Calculated properties

NH₂/H-terminated Si(100)-(2×1) (one of each per dimer, all NH₂ on the same side of the dimer row), C atom (in C4F6; bonded to 2 F and C, and to N of the surface; one of 2 alike) of reacted hexafluorobutadiene (turned into C4H4F6N2 (with H4N2 from the slab, on Si)), θ = 0.85 nm⁻²; HSE06 ΔSCF on r2SCAN+rVV10 geometries (remark: not checked against measurements; other products may be lower); C 1s core-level shift with respect to C bound to 2 F and another C in gaseous C₄F₆ -1.52 eV
GaAs (gallium arsenide), Ti interstitial (Tiᵢ), +1 charge state with 3 unpaired e⁻; r2SCAN + T-matrix (remark: not checked against measurements; the defect's scattering is probably a little low; a charged defect's resonance can depend on the cell's size; leaves out scattering by the defect's spin or reorientation); lowest phonon scattering resonance frequency (sharp or broad) from phase-shift analysis 3.6 THz
an interstitial O2 molecule in amorphous Ga-Zn oxide (Ga:Zn = 5:1), at a site beside a void where it rests at charge 0 as a triplet O2 molecule, with O bonded to no metal, and O bonded to no metal; hybrid DFT (HSE06) (remark: a learned potential made the glass; not checked against measurements, and a related check on crystals missed; one site in one model); effective correlation energy U 0.68 eV
O_N-doped cubic BN (F-43m) at 6.25% N-site occupancy (5.3×10^21 cm^-3), periodically repeated neutral dopants, lattice constants fixed at the undoped r2SCAN values, no SOC; TASK on r2SCAN geometries (remark: the same calculation in HSE06 missed its lab check; the Fermi level is uncertain); Fermi level position above the VBM 6.317 eV
H₂* dissociation to 2 H* on Mo(110) + 2.3 PhEt/nm², 1.75 nm² cell, PhEt: ethylbenzene; optB88-vdW//rev-vdW-DF2 (remark: the same calculation in rev-vdW-DF2 missed its lab check on clean surfaces' barriers; any barrier to entering the layer is left out); apparent activation energy relative to the gas-phase reactant -0.29 eV
clean GaAs(110), reaction PH3(g) → PH2* + H* (dissociative adsorption; PH2 goes to the Ga atom and H to the Sb atom) at two bonded surface atoms (bare Ga and bare Sb), 1.35 nm² cell; r2SCAN+rVV10; zero-point energy correction to the activation energy from the adsorbed state -0.12 eV; ΔZPE of the transition state relative to the separated reactants -0.05 eV; ZPE correction to the adsorption energy of the unreacted adsorbed state 0.07 eV; zero-point energy correction to the reaction energy from the separated reactants to the product 0.00 eV
glassy In₂O₃, In atom (neighbours O at 2.11, 2.15, 2.16, 2.17, 2.18 and 2.32 Å; nearest metal In at 2.95 Å; 2.38 Å from the defect) at interstitial H (charge +1; as a hydroxyl; nearest metals In at 2.4 Å, In at 2.7 Å, In at 2.7 Å, In at 2.8 Å and In at 2.8 Å); DFT (r2SCAN) (remark: not checked against measurements; a learned potential made the glass; without the cell's charged background, about 0.2 eV higher per unit of positive charge; with the core hole its sign may differ); initial-state ΔBE(In 1s) vs. the In mean in the defect-free film -0.15 eV; initial-state In 1s core-level binding energy shift relative to the same atom in the defect-free structure 0.34 eV
*CoH(PF₃)₄ decomposition to *CoH(PF₃)₃ + *PF₃ over the Si-terminated (111) facet of CoSi₂ already covered by 4.7 I adatoms per nm², in-plane cell area 1.49 nm²; RPBE//rev-vdW-DF2 (remark: only an estimate, as no saddle converged); apparent activation energy relative to the gas-phase reactant 2.18 eV; coverage-induced shift of the transition-state energy from its clean-surface value, both relative to the gas phase 0.10 eV
MgZn3Se4 (space group P-43m), Hf on Mg's site, an ordered alloy, with the pure elements as reservoirs; hybrid DFT (HSE06) (remark: a hybrid suits this metal reservoir poorly; not checked against measurements); formation energy with the Fermi level at midgap 0.95 eV; lowest-formation-energy charge state at midgap 2 e; E_f(q = +2, EF = E_VBM) -1.69 eV; E_f(q = +1, EF = E_VBM) 0.20 eV
gaseous Co(tBu-dad), name: (1,4-di-tert-butyl-1,4-diazabutadiene)cobalt; G0W0@ωB97X-D3(BJ)//ωB97X-D3(BJ) (remark: not checked against measurements; a ground state's spin is unsure); binding energy of occupied level 25, counted from the highest, with levels of like energy grouped 13.8 eV; binding energy of occupied level 26, counted from the highest, with levels of like energy grouped 14.2 eV; binding energy of occupied level 27, counted from the highest, with levels of like energy grouped 14.7 eV; binding energy of occupied level 28, counted from the highest, with levels of like energy grouped 15.1 eV; binding energy of occupied level 29, counted from the highest, with levels of like energy grouped 15.5 eV; binding energy of occupied level 30, counted from the highest, with levels of like energy grouped 16.4 eV
Mo₂C (dimolybdenum carbide) (space group Pbcn), vanadium diffusing interstitially, b > c > a; DFT (r2SCAN); Bader charge of V in the lowest-energy configuration 0.87 e; magnetic moment of V in the lowest-energy state 0 μ_B; relaxation volume Ω_rel of the lowest-energy state 12.2 Å³; d_min(V-C) in the lowest-energy configuration 2.20 Å; d_min(V-Mo) in the lowest-energy configuration 2.27 Å
bixbyite yttrium oxide, F incorporated on the O sublattice (F_O), N↑ − N↓ equivalent to 1 μB at q = 0 and 0 μB at q = -1, higher-lying local minimum at q = 0; HISS (remark: it has rearranged away from the named sites; this method missed its lab check); (0/-1) acceptor level above the valence band 5.35 eV; (0/-1) acceptor level below the conduction band 1.07 eV
amorphous ternary oxide containing indium and zinc in a mole ratio of 1 to 2, O atom (bonded to 1 In and 3 Zn; 3.86 Å from the defect) at an O vacancy holding two H (charge +2; as one H on metal and a hydroxyl; the missing O was bonded to 1 In and 3 Zn; nearest metals Zn at 1.7 Å, In at 1.9 Å, Zn at 2.2 Å, Zn at 2.7 Å and In at 3.3 Å); DFT (r2SCAN) (remark: such values missed their lab check; a learned potential made the glass); ¹⁷O quadrupolar coupling constant C_Q 3.71 MHz; EFG asymmetry parameter η 0.30
the gas-phase oxidative addition Ru(CH2CHCH2)2 + CH4 → RuH(CH2CHCH2)2(CH3); r2SCAN-D4//ωB97X-D3(BJ) (remark: the same calculation in ωB97M-V missed its lab check on activation energies); enthalpy of the singlet transition state for step 2 of 2 relative to the separated reactants at 298 K 9.4 kJ mol⁻¹
bulk solid ZnF₂ (space group P42/mnm), etch reaction ZnF2(s) + 2 Htfac(g) → Zn(tfac)2(g) + 2 HF(g) (tfac = trifluoroacetylacetonate); ωB97M-V//r2SCAN+rVV10 (remark: only r2SCAN+rVV10 has a lab check's verdict); ΔE_rxn per atom removed (overall reaction) 1.49 eV
In-Ga-Zn oxide (amorphous, 1:4:1 metal atomic ratio), Ga atom (bonded to 4 O; 3.82 Å from the defect) at interstitial H (charge -1; as a hydroxyl; nearest metals Ga at 2.3 Å, Zn at 2.6 Å, Ga at 2.6 Å, In at 2.8 Å and Zn at 2.9 Å); LAK on r2SCAN geometries (remark: such values missed their lab check; a learned potential made the glass; metals trap two of the electrons, and in HSE06 such forms are almost never as stable as charge +1; includes a lasting rearrangement of the glass); C_Q (e²qQ/h) of ⁷¹Ga -17.2 MHz
the first transition state in the aqueous cleavage of the Si-N bond of Si(NHSiH3)(NH2)2-NHSiH3 (a cluster model of silicon nitride) by water (helped by NH3), 3 further explicit waters, etchant at 1 mol/L, associative path; at this point: Si-O forms and H transfer; B3LYP-D4/C-PCM; length of the Si–N bond to the leaving group 1.744 Å; magnitude of the imaginary vibrational frequency 812 1/cm; length of the forming Si–O bond 2.122 Å; entering group–reaction centre–leaving group angle 85 deg
β-Si₃N₄(0001) with 6.0 NH₂/nm² and 6.0 NH/nm², band of the Hf-N stretch of NH2 bonded to Hf (one mode per cell) at the reacting site after the step N-Hf(NH2)(NMe2)2* + NH3 → N-Hf(NH2)2(NMe2)* + HNMe2 (earlier: Hf(NMe2)4 binds at N-H and loses NMe2 as HNMe2, then NH3 replaces the grafted group's NMe2 with NH2, releasing HNMe2), in-plane cell area of 1.5 nm²; r2SCAN+rVV10 (remark: the product may have lower forms; less sure, as it couples to atoms that were held); proportion of the band due to the named motion 67 %
amorphous In-Ga-Zn oxide (In:Ga:Zn = 2:1:1), O atom (neighbours Ga at 1.95 Å (which has 5 O), Zn at 2.01 Å (4 O), In at 2.14 Å (6 O), Zn at 2.17 Å (6 O)), defect-free, quenched sample 8, 1 eV broadening, energy scale calibrated to ZnO's measured peak; r2SCAN with half a core hole (remark: not checked against measurements; a learned potential made the glass); O K-edge absorption cross section at the 1st of 3 peaks 1.34 Mb; σ_abs at O K-edge peak 2 of 3 0.99 Mb; O K-edge XANES peak cross-section (peak 3 of 3) 0.34 Mb
4H-silicon carbide (space group P6₃mc), Se incorporated on the C sublattice (Se_C), 4H polytype, charge +1, spin 1/2, on the hexagonal site of C, about Cs symmetry, nucleus: Se with 4 Si at 2.24 to 2.35 Å, part of the defect, 2.35 Å from the atom with the most spin; DD-PBE0 on HSE06 geometries (remark: the isotropic part lacks core polarization); isotropic part of the ⁷⁷Se hyperfine interaction 290 MHz; ⁷⁷Se anisotropic HFCC A_dip (A∥ = A_iso + 2A_dip) 6.60 MHz
Ag (silver) (space group Fm3̄m), substitutional Ti (Ag site) at the 1/2⟨110⟩ dislocation of edge character, slip vector 1/2⟨110⟩ on (111), line sense along ⟨112⟩, one defect per 9.9 Å of dislocation length; DFT (PBEsol) (remark: the same calculation in r2SCAN missed its lab check; only the best place tried, as it's hardly bound or is repelled); defect–dislocation interaction energy, with attraction counted as positive 0.00 eV
Zr (zirconium) (space group P6₃/mmc), La diffusing by the vacancy mechanism, substituting for Zr, as a complex with a vacant Zr site; PBEsol on r2SCAN geometries (remark: the same calculation in r2SCAN missed its lab check on differences between solutes); diffusion activation energy at the equilibrium vacancy concentration 2.51 eV; activation energy of diffusion at a fixed vacancy concentration 0.33 eV
reaction Zr(C2H5)Cp2Cl* + H* → ZrCp2Cl* + C2H6* on Al-terminated D023-ZrAl3(110); harmonic transition-state theory on rev-vdW-DF2 (remark: this method missed its lab check on barriers; a lower minimum lies just before the saddle); log10 of the forward rate constant in site⁻¹ s⁻¹ at 200 °C and unit coverages 5.1; log10 of the forward rate constant in site⁻¹ s⁻¹ at 300 °C and unit coverages 6.3; log10 of the forward rate constant in site⁻¹ s⁻¹ at 400 °C and unit coverages 7.2
additional F atom in a-Ta₅₀Si₂₀N₃₀, for 50% equilibrium filling of the most stable site under ideal F₂ gas, averaged over the simulated samples; DFT (r2SCAN) (remark: not checked against measurements; a most stable site has a host atom moved to another place, and a lower one may have been missed; the glass itself settled at a site, which makes this unsure; a learned potential made the glass); decimal logarithm of the gas-phase pressure in bar at 25 °C -106.8; decimal logarithm of the gas-phase pressure in bar at 100 °C -83.7; decimal logarithm of the gas-phase pressure in bar at 400 °C -42.7